First-principles data

B1WC run on WYN3 [Pm], (001) biaxial strain, ε∥ = +2.4%, ε⊥ = 0 finished: calculated minimum vertical band gap = 2.152 eV
hybrid DFT (HSE06) run on SnLa2BaO6 [R3] finished: calculated minimum vertical band gap = 5.068 eV
DD-RSH-CAM run on ordered In0.25Al0.75P0.75As0.25 [Amm2], under 1 GPa finished: calculated minimum vertical band gap = 1.806 eV
r2SCAN+rVV10 run on GaIn3LuN5 [R3m] finished: calculated minimum vertical band gap = 0.616 eV